We ran hybrid DFT (HSE06) on CaLaPd$_2$As$_2$ (space group No. 164) (remark: doubtful: it includes the strain energy of another functional's geometry) and found that its formation energy is -1.3 eV atom⁻¹.
When Cs$_2$PbClI$_2$Br$_3$ (space group No. 42) is calculated with DFT (r2SCAN), the formation energy is -1.4 eV atom⁻¹.
When BaPbHgO$_2$Br$_2$ (space group No. 8) is calculated with DFT (r2SCAN), the formation energy is -1.7 eV atom⁻¹.
We ran hybrid DFT (HSE06) on CrGaNbVO$_8$ (space group No. 8) and found that its formation energy is -2.3 eV atom⁻¹.
When ordered Mg$_{0.8}$Zn$_{0.2}$S (space group No. 160) is calculated with DFT (PBEsol), the formation energy is -1.3 eV atom⁻¹.
We ran RPA@r2SCAN on Ta$_4$Cr (space group No. 166) and found that its formation energy is 0.0 eV atom⁻¹.
We ran r2SCAN+D3(BJ) on BiIn$_3$Se$_6$ (space group No. 6) and found that its formation energy is -0.6 eV atom⁻¹.
When Co9AlGa2 (space group Immm) is calculated with DFT (r2SCAN), the formation energy is -0.2 eV atom⁻¹.
We ran DFT (r2SCAN) on Hg2Zn3STe4 (space group R3m) and found that its formation energy is -0.4 eV atom⁻¹.
When Sc$_2$MnIr$_2$Sn (space group No. 164) is calculated with MACE-MPA-0 (machine-learned potential), the formation energy is -0.6 eV atom⁻¹.
We ran r2SCAN+SOC on Y$_6$InSnC$_2$ (space group No. 225) and found that its formation energy is -0.8 eV atom⁻¹.
When KAgTe (space group No. 194) is calculated with SevenNet-0 (machine-learned potential), the formation energy is -0.7 eV atom⁻¹.